DFT results

RPBE on r²SCAN geometries run on initially bare Si(100), with buckled dimers (p(2×2)), then modified (added F: 3.4 per nm²), recoil ejection of F from the surface, kick along the outward normal to the F atom, which has 1 F-Si bond to the surface and is outermost, 1.18 nm² cell at 0 K (remark: the same calculation in r2SCAN missed its lab check on differences between elements' cohesive energies) finished: neutral F removal energy at frozen geometry = 5.52 eV